Rh7Sb (No. 225) by r2SCAN meta-GGA => interband imaginary permittivity ε″ at 3 eV 16, interband imaginary permittivity ε″ at 5 eV 6.0
Pt8Al2Si (C2/m) by r2SCAN meta-GGA => interband imaginary permittivity ε″ at 0.5 eV 84, interband imaginary permittivity ε″ at 0.75 eV 55, interband imaginary permittivity ε″ at 1 eV 45, interband imaginary permittivity ε″ at 1.25 eV 36, interband imaginary permittivity ε″ at 1.5 eV 30, interband imaginary permittivity ε″ at 2 eV 21
Ca2Zn3Al6 (No. 189) by r2SCAN meta-GGA => interband imaginary permittivity ε″ at 3 eV 20, interband imaginary permittivity ε″ at 5 eV 3.9
W5N6 (P63/mcm) by r2SCAN meta-GGA => interband imaginary permittivity ε″ at 0.5 eV 22, interband imaginary permittivity ε″ at 0.75 eV 14, interband imaginary permittivity ε″ at 1 eV 14, interband imaginary permittivity ε″ at 1.25 eV 17, interband imaginary permittivity ε″ at 1.5 eV 19, interband imaginary permittivity ε″ at 2 eV 18
WFe4Ir (No. 216) by r2SCAN meta-GGA => interband imaginary permittivity ε″ at 3 eV 20, interband imaginary permittivity ε″ at 5 eV 15
Ca2LaYTe4 (No. 10) by r2SCAN+rVV10 => interband imaginary permittivity ε″ at 3 eV 3.0, interband imaginary permittivity ε″ at 5 eV 9.0
Hf3ZrNi2 (No. 63) by r2SCAN meta-GGA => interband imaginary permittivity ε″ at 3 eV 12, interband imaginary permittivity ε″ at 5 eV 6.5
ZrTaNb4 (C2/m) by r2SCAN meta-GGA => interband imaginary permittivity ε″ at 3 eV 17, interband imaginary permittivity ε″ at 5 eV 18
Sc4IrPt2 (No. 166) by r2SCAN meta-GGA => interband imaginary permittivity ε″ at 0.5 eV 13, interband imaginary permittivity ε″ at 0.75 eV 21, interband imaginary permittivity ε″ at 1 eV 29, interband imaginary permittivity ε″ at 1.25 eV 33, interband imaginary permittivity ε″ at 1.5 eV 27, interband imaginary permittivity ε″ at 2 eV 18
CaY2Ir9 (No. 166) by r2SCAN meta-GGA => interband imaginary permittivity ε″ at 3 eV 16, interband imaginary permittivity ε″ at 5 eV 7.5
BaPtBi2 (No. 63) by r2SCAN+rVV10 => interband imaginary permittivity ε″ at 3 eV 9.7, interband imaginary permittivity ε″ at 5 eV 8.4
EuNi2As2 (No. 139) by r2SCAN meta-GGA => interband imaginary permittivity ε″ at 0.5 eV 60, interband imaginary permittivity ε″ at 0.75 eV 47, interband imaginary permittivity ε″ at 1 eV 26, interband imaginary permittivity ε″ at 1.25 eV 17, interband imaginary permittivity ε″ at 1.5 eV 18, interband imaginary permittivity ε″ at 2 eV 13
Mg2Pd3Zn2 (No. 65) by r2SCAN meta-GGA => interband imaginary permittivity ε″ at 3 eV 7.9, interband imaginary permittivity ε″ at 5 eV 5.0
Cu2FeAl (No. 123) by r2SCAN meta-GGA => interband imaginary permittivity ε″ at 3 eV 9.8, interband imaginary permittivity ε″ at 5 eV 8.3
MgNi3Si6 (R-3m) by r2SCAN meta-GGA => interband imaginary permittivity ε″ at 0.5 eV 20, interband imaginary permittivity ε″ at 0.75 eV 11, interband imaginary permittivity ε″ at 1 eV 14, interband imaginary permittivity ε″ at 1.25 eV 16, interband imaginary permittivity ε″ at 1.5 eV 11, interband imaginary permittivity ε″ at 2 eV 15
RhRuO4 (No. 65) by r2SCAN meta-GGA => interband imaginary permittivity ε″ at 0.5 eV 34, interband imaginary permittivity ε″ at 0.75 eV 32, interband imaginary permittivity ε″ at 1 eV 23, interband imaginary permittivity ε″ at 1.25 eV 17, interband imaginary permittivity ε″ at 1.5 eV 14, interband imaginary permittivity ε″ at 2 eV 6.1